DFT results

Within HSE06 ΔSCF on r²SCAN+rVV10 geometries, an S atom (in F3S, which has no bond to the surface; bonded to 3 F) of reacted SF6 (split into F3S (with no bond to the surface) and 3 × F (on Ga)) on bare GaAs (110) substrate (surface coverage 0.74 nm⁻²) (remark: not checked against measurements; other products may be lower; less sure, as electrons probably drifted into a level that the hole pulls down; a charge-transfer final state, so the main line may lie higher) is found to have a XPS chemical shift of S 2p3/2 vs. S bonded to 6 F in SF6(g) of -5.10 eV. An S atom (in SH; bonded to H, and to 2 In of the surface) of reacted H2S (split into SH (on In) and H (on O)) on bare bixbyite In2O3(111) (coverage 0.56 per nm²) was studied in PBEsol ΔSCF on r²SCAN+rVV10 geometries (remark: not checked against measurements; other products may be lower), where its XPS chemical shift of S 2p3/2 vs. S bonded to 2 H in H2S(g) equals -2.78 eV. Within RPBE ΔSCF on r²SCAN+rVV10 geometries, an S atom (in CH3S; bonded to C, and to 3 Rh of the surface) of reacted MeSH (split into CH3S (on Rh) and H (on Rh)) on uncovered (111) face of rhodium (surface coverage 1.01 nm⁻²) (remark: not checked against measurements; other products may be lower) is found to have a core-level S 2p3/2 binding-energy shift (relative to S bonded to H and C in gaseous MeSH, after adding the adsorbate-free surface's work function) of -1.49 eV. Within PBEsol ΔSCF on r²SCAN+rVV10 geometries, an S atom (bonded to Si and Ti of the surface) of reacted SO2 (split into 2 × O (on Si and Ti) and S (on Si and Ti)) on bare C54-TiSi2(001) (coverage 0.64 per nm²) (remark: not checked against measurements; the thin slab distorts; the surface is metastable, as it has a lower form; other products may be lower) is found to have an EB(S 2p3/2) + Φ(adsorbate-free surface) − EB(S 2p3/2 of S bonded to 2 O in gas-phase SO2) of -9.78 eV. An S atom (in COS; bonded to C) of reacted COS (turned into C2H3OS (with CH3 from the slab, on Si)) on trimethylsilylated α-cristobalite SiO2(101) (2.4 OSiMe3/nm², 2.4 OH/nm²) (surface coverage 0.61 nm⁻²) was studied in HSE06 ΔSCF on r²SCAN+rVV10 geometries (remark: not checked against measurements; one of several forms of this termination; other products may be lower), where its chemical shift ΔEb of the sulfur 2p3/2 binding energy relative to sulfur bonded to carbon in COS vapour equals -3.50 eV. An S atom (bonded to O and Cl, and to O of the surface; accepting an H bond from O) of intact adsorbed SOCl2 on hydroxyl-covered monoclinic HfO2(-111) with OH densities of 2.3 nm⁻² (terminal) and 2.3 nm⁻² (bridging) (surface coverage 0.76 nm⁻²) was studied in HSE06 ΔSCF on r²SCAN+rVV10 geometries (remark: not checked against measurements; partly dissociated, with a bond stretched by over 18%; at best metastable, as a reacted form is lower; less sure, as electrons probably drifted into a level that the hole pulls down), where its EB(S 2p3/2) − EB(S 2p3/2 of gaseous SOCl2, site bonded to O and 2 Cl) equals -2.26 eV. An S atom (bonded to H and C, and to Pt of the surface) of intact adsorbed EtSH on uncovered (111) face of platinum (surface coverage 0.94 nm⁻²) was studied in RPBE ΔSCF on r²SCAN+rVV10 geometries (remark: not checked against measurements), where its core-level S 2p3/2 binding-energy shift (relative to S bonded to H and C in gaseous EtSH, after adding the adsorbate-free surface's work function) equals -0.14 eV. Within RPBE ΔSCF on r²SCAN+rVV10 geometries, an S atom (bonded to H and C, and to 2 Co of the surface) of intact adsorbed PhSH on bare Co(0001) (coverage 1.19 per nm²) (remark: not checked against measurements; at best metastable, as a reacted form is lower) is found to have a core-level S 2p3/2 binding-energy shift (relative to S bonded to H and C in gaseous PhSH, after adding the adsorbate-free surface's work function) of -0.63 eV.